Calculated properties

Compound & Symmetry & Case & Theory & Valence band maximum below the vacuum level [eV] \\
\hline
monoclinic CdHg$_{4}$S$_{5}$(010) surface & Cm, No. 8 & 4.2 Å film & DFT-r2SCAN & 5.82 \\
monoclinic Na$_{2}$CrF$_{4}$(010) surface & P2$_{1}$/c, No. 14 & 9.4 Å film & SCAN+rVV10 & 2.96 \\
trigonal InGaAsSb(11$\bar{2}$0) surface & P3m1, No. 156 & 8.6 Å film & DFT-HSE06 & 5.26 \\
HgSbTeI & Cm & (010) surface, 6.4 Å film & revTPSS & 5.02 \\
hexagonal BN & - & two-dimensional (2D) nanosheet, 5 layers & HSEsol & 6.68 \\
orthorhombic Ba$_{4}$AsSe$_{2}$(110) surface & Cmcm, No. 63 & 8.7 Å film & DFT-HSE06 & 2.06 \\
trigonal BeZnTe$_{2}$(11$\bar{2}$0) surface & P3m1, No. 156 & 6.2 Å film & r²SCAN+rVV10 & 5.78 \\
Sn2Ge3S2Se3 & Cm & (010) surface, 5.9 Å film & WC & 4.53 \\
Ca5As4P4 & C2/m & (010) surface, 12.1 Å film & DFT (LDA) & 3.88 \\
hexagonal Zn$_{3}$Se$_{2}$Te(10$\bar{1}$0) surface & P6$_{3}$mc, No. 186 & 3.5 Å film & DFT-PBEsol & 5.33 \\
antifluorite Li$_{2}$S(110) surface & Fm$\bar{3}$m, No. 225 & 16.0 Å film & vdW-DF & 5.45 \\
CrAsTe & P213 & (001) surface, 9.4 Å film & HISS & 5.53 \\
orthorhombic MgCd$_{2}$STe$_{2}$(010) surface & Imm2, No. 44 & 13.2 Å film & DFT-HSE06 & 6.01 \\
Mg2Cd3SeTe4 & R3m & (11-20) surface, 9.0 Å film & DFT (LDA) & 5.72 \\
LiInSi$_{2}$O$_{6}$ clinopyroxene(001) surface & - & 7.6 Å film & DFT-PBEsol & 6.08 \\
monoclinic HgZnSSe(010) surface & Pm, No. 6 & 6.0 Å film & DFT-r2SCAN & 6.00 \\